Computed values

[LDA] InAl2F9 [P4/mmm, no. 123]: harmonic mean of the directional hole effective masses = 2.776 m₀
[PBEsol] Mg2SnSiN4 [I-4]: harmonic mean of the directional hole effective masses = 1.062 m₀, G_Hill = 76.65 GPa, E_Hill = 196.9 GPa, stiffness matrix element C11 = 226.7 GPa, stiffness matrix element C12 = 103.3 GPa
[LDA] β-HGaO2 [Pmn21] (remark: doubtful): harmonic mean of the directional hole effective masses = 1.074 m₀
[PBEsol] In3GaTe2Se2, ultrathin sheet, -2% in-plane uniaxial strain perpendicular to the shortest lattice vector (remark: doubtful): harmonic mean of the directional hole effective masses = 0.238 m₀
[PBE] HgMg3S3Se [P3m1, no. 156]: harmonic mean of the directional hole effective masses = 0.451 m₀, G_Hill = 17.38 GPa, E_Hill = 46.83 GPa, stiffness matrix element C11 = 76.13 GPa, stiffness matrix element C12 = 42.80 GPa
[LDA] SnHfO3 [R-3, no. 148]: harmonic mean of the directional hole effective masses = 0.573 m₀
[PBEsol+D3] K3RbSeTe4 [Ima2, no. 46] (remark: doubtful): harmonic mean of the directional hole effective masses = 4.553 m₀
[PBE] Pb2AsTaO6 [Pmm2, no. 25], using the Pb2SbTaO6 cell parameters (remark: doubtful): harmonic mean of the directional hole effective masses = 0.785 m₀
[r2SCAN] rhombohedral GaLaO3 [R-3c] (remark: doubtful): harmonic mean of the directional hole effective masses = 1.364 m₀
[PBEsol] In3GaP4 [Amm2, no. 38], biaxially strained by +1.5% in the (001) plane: harmonic mean of the directional hole effective masses = 0.146 m₀, E(ε) − E(0) = 3.117 meV/atom, average in-plane stress (σxx + σyy)/2 (tensile > 0) = 1.395 GPa
[LDA] Hf3ZrO8 [Pmm2, no. 25], -1% strain applied along the [001] axis (remark: doubtful): harmonic mean of the directional hole effective masses = 2.337 m₀
[PBEsol] defect chalcopyrite zinc selenogallate, +2.25% shear deformation between [110] and [001]: harmonic mean of the directional hole effective masses = 0.281 m₀, E(ε) − E(0) = 1.343 meV/atom, shear stress τ = 0.810 GPa
[PBEsol] MgSiO3 (magnesium metasilicate) [C2/m, no. 12], biaxially strained by +1% in the (001) plane (remark: doubtful): harmonic mean of the directional hole effective masses = 8.751 m₀
[LDA] LiAlO2 (lithium aluminium oxide) [P41212, no. 92]: harmonic mean of the directional hole effective masses = 2.502 m₀
[LDA] Cs2Pb2Cl5Br [Cmmm, no. 65]: harmonic mean of the directional hole effective masses = 0.193 m₀
[r2SCAN] BaCu2O2 [I41/amd, no. 141], biaxially strained by -4.5% in the (100) plane: harmonic mean of the directional hole effective masses = 0.799 m₀, E(ε) − E(0) = 36.34 meV/atom, average in-plane stress (σxx + σyy)/2 (tensile > 0) = -8.217 GPa
[LDA] Al4PAs2Sb [Pmm2], +3% biaxial strain in the (001) plane (remark: doubtful): harmonic mean of the directional hole effective masses = 0.413 m₀
[GLLB-SC] GaAlO3 [R3c]: harmonic mean of the directional hole effective masses = 1.789 m₀
[LDA] PbSnO3 (lead metastannate) [Pm-3m, no. 221], under 5 GPa pressure (remark: doubtful): harmonic mean of the directional hole effective masses = 1.366 m₀
[PBE] Cd2SnGeO6 [R3, no. 146], biaxially strained by -1% in the (0001) plane: harmonic mean of the directional hole effective masses = 1.921 m₀, E(ε) − E(0) = 2.695 meV/atom, average in-plane stress (σxx + σyy)/2 (tensile > 0) = -3.475 GPa
[PBE] AuBiSn2O6 [Pmm2, no. 25]: harmonic mean of the directional hole effective masses = 1.698 m₀
[optB86b-vdW] In2AlPAs2 [Imm2], +1.5% shear strain between [010] and [001]: harmonic mean of the directional hole effective masses = 0.109 m₀
[WC] Zn5SSe4 [I-4m2, no. 119]: harmonic mean of the directional hole effective masses = 0.251 m₀
[rev-vdW-DF2] PbZnS2 [P-6m2, no. 187]: harmonic mean of the directional hole effective masses = 1.361 m₀